Simulation summary

Q: What does rSCAN give for a neutral S-on-Mo antisite in MoWS4 in P-6m2 (24-atom cell, from the pure elements) (remark: doubtful: it includes the strain energy of another functional's geometry)?
A: The defect formation enthalpy ΔH<sub>f</sub> is 6.56 eV.

Task: estimate the r2SCAN+D4 result for the neutral Sb vacancy (next to 1 Al and 3 In) in In<sub>2</sub>AlSb<sub>3</sub> in P3m1, No. 156 (24-atom host supercell, chemical potentials taken from the elemental phases) (remark: doubtful: it includes the strain energy of another functional's geometry).
Answer: defect formation enthalpy ΔH<sub>f</sub> 2.74 eV

Task: estimate the DFT (r2SCAN) result for a neutral S vacancy in WMoSSe3 in P3m1 (24-atom cell, from the pure elements) (remark: doubtful: it includes the strain energy of another functional's geometry).
Answer: defect formation enthalpy ΔH<sub>f</sub> 3.49 eV

Task: estimate the optB86b-vdW result for a neutral W interstitial in WMo3S8 in P-6m2 (48-atom cell, from the pure elements) (remark: doubtful: it includes the strain energy of another functional's geometry).
Answer: defect formation enthalpy ΔH<sub>f</sub> 5.56 eV

Task: estimate the PET-MAD-S 1.6 (machine-learned potential) result for the neutral Sb vacancy (next to 1 Al and 3 Ga) in Ga<sub>2</sub>AlSb<sub>3</sub> in Cm, No. 8 (30-atom host supercell, chemical potentials taken from the elemental phases).
Answer: defect formation enthalpy ΔH<sub>f</sub> 3.51 eV

Task: estimate the DFT (PBE) result for neutral Al on the Ga site in AlGaN<sub>2</sub> in P3m1, No. 156 (36-atom host supercell, chemical potentials taken from the elemental phases) (remark: doubtful: it includes the strain energy of another functional's geometry).
Answer: defect formation enthalpy ΔH<sub>f</sub> -2.19 eV

Q: What does DFT (r2SCAN) give for neutral Hg on the Se site (site 2 of 4) in Hg<sub>4</sub>SnGeSe<sub>8</sub> in C2, No. 5 (28-atom host supercell, chemical potentials taken from the elemental phases) (remark: doubtful: it includes the strain energy of another functional's geometry)?
A: The defect formation enthalpy ΔH<sub>f</sub> is 1.36 eV.

Task: estimate the PET-OMat-S (machine-learned potential) result for the neutral Ge vacancy (site 5 of 6) in SiGe in Cm, No. 8 (supercell of 36 atoms, under silicon-rich conditions).
Answer: defect formation enthalpy ΔH<sub>f</sub> 3.14 eV

Q: What does PW91 give for the neutral C vacancy (next to 1 Si) in SnCSi in P3m1, No. 156 (24-atom host supercell, chemical potentials taken from the elemental phases) (remark: doubtful: it includes the strain energy of another functional's geometry)?
A: The defect formation enthalpy ΔH<sub>f</sub> is 0.37 eV.

Q: What does optB88-vdW give for the neutral W vacancy (next to 5 Se and 1 Te) in WSeTe in Pm, No. 6 (24-atom host supercell, chemical potentials taken from the elemental phases) (remark: doubtful: it includes the strain energy of another functional's geometry)?
A: The defect formation enthalpy ΔH<sub>f</sub> is 3.31 eV.

Q: What does SevenNet-l3i5 (machine-learned potential) give for neutral S on the Se site (site 1 of 3) in Zn<sub>6</sub>S<sub>2</sub>Se<sub>3</sub>Te in P3m1, No. 156 (36-atom host supercell, chemical potentials taken from the elemental phases)?
A: The defect formation enthalpy ΔH<sub>f</sub> is -0.15 eV.

Task: estimate the PBE+D3 result for neutral Li on the Hg site in LiHg<sub>2</sub>Bi in Fm-3m, No. 225 (32-atom host supercell, chemical potentials taken from the elemental phases) (remark: doubtful: it includes the strain energy of another functional's geometry).
Answer: defect formation enthalpy ΔH<sub>f</sub> -0.49 eV